Calculated properties

a regular Sn-Al bond with added 2 F near the interface of amorphous Al2O3 on SnO(001), 0.7 Å into the SnO from interface 1 | TASK (remark: one site in one model; one charge is only metastable; the same calculation in HSE06 missed its lab check) | transition level above valence band of SnO (0/-2): 0.54 eV